Within r2SCAN on r2SCAN+rVV10 geometries, a C atom (in C7H11Ru; bonded to 2 H, C and Ru; one of 2 alike) of the adsorbed product of the step O-H* + Ru(EtCp)(dmpd) → O-Ru(dmpd)* + EtCpH (dmpd = 2,4-dimethylpentadienyl) on α-cristobalite SiO2(101) with 4.9 single silanols per nm² (coverage 0.61 per nm²) (remark: the product may have lower forms) is found to have a net Bader charge of the carbon atom in the ground state of -0.08 e, a Q_Bader of C (final state, incl. core-hole charge) of -1.17 e, a number of electrons gained by the adsorbate on core-hole formation from Bader analysis, which overestimates the charge transfer of 0.16 and an initial-state C 1s CLS range over like atoms (max − min) of 0.19 eV.